Computed values

crystal  space group  system  theory  remark  substitution energy [eV]
IrSn  P-3m1  Sb_Ir, 1 in 18  MS-PBEl  doubtful: it includes the strain energy of another functional's geometry  1.25